Q: What does DFT-PBEsol give for BaPbTi2O6 [No. 25]?
A: The volume is 13 Å³/atom.